When orthorhombic Ra3SrTe4 (space group No. 65) is calculated with r²SCAN+rVV10, the mean Ra Bader volume is 34.2 Å^3, the mean Sr Bader volume is 22.3 Å^3 and the mean Te Bader volume is 57.7 Å^3.
We ran r²SCAN+U on cubic Sr2FeRuO6 (space group No. 225) and found that its mean Sr Bader volume is 15.7 Å^3, its mean Fe Bader volume is 7.1 Å^3, its mean Ru Bader volume is 9.4 Å^3 and its mean O Bader volume is 12.2 Å^3.